{"compound": "amorphous GeO2", "system": "C on O's site, mean over sites", "method": "DFT-HSE06", "remark": "this method missed its lab check; a learned potential made the glass; only 2 of 6 sites gave a value", "vertical charge transition level above the VBM, charge +2 to +1 [eV]": 4.26, "vertical trap depth below the conduction band edge for q = +2 → +1 [eV]": 1.02, "vertical charge transition level above the VBM, charge 0 to +1 [eV]": 2.58, "vertical trap depth below the conduction band edge for q = 0 → +1 [eV]": 2.57}
{"compound": "Sr2IrC", "space_group": "I-42d, No. 122", "method": "DFT-r2SCAN", "Fermi-level density of states g(E_F) in the presence of SOC [per eV per atom]": 0.34}
{"compound": "Rb2HgPdI6", "space_group": "I4/mmm, No. 139", "method": "r2SCAN+rVV10", "Hg-site V_zz [×10²¹ V/m²]": -43.5, "mercury electric field gradient (EFG) asymmetry parameter": 0.00, "unsigned quadrupole coupling constant (QCC) of Hg [MHz]": 407, "highest nuclear quadrupole resonance frequency of mercury [MHz]": 204}
{"compound": "SrThBr6", "space_group": "Pmma, No. 51", "system": "conduction electrons", "method": "HSE06+SOC", "maximum power factor per unit relaxation time (PF/τ) at 300 K [×10¹⁰ W/(m K² s)]": 3.4}
{"compound": "LaMgPt4", "space_group": "F-43m, No. 216", "method": "DFT-r2SCAN", "Pt-site V_zz [×10²¹ V/m²]": -23.8, "platinum electric field gradient (EFG) asymmetry parameter": 0.00}
{"compound": "LiBa3Ru2O9", "space_group": "Cmcm, No. 63", "method": "DFT-r2SCAN", "Weiss constant θ [K]": -33, "maximum spin-wave velocity [km s⁻¹]": 23}
{"compound": "La3Co2Zn4", "space_group": "C2/m", "method": "DFT-r2SCAN", "mean spins by Hirshfeld partitioning (Co) [μB]": 1.45}
{"compound": "moskvinite KNa2YSi6O15", "system": "temperature: 600 K", "method": "DFT-r2SCAN", "frequency at 90% cumulative lattice thermal conductivity for 100 nm grains [cm⁻¹]": 441}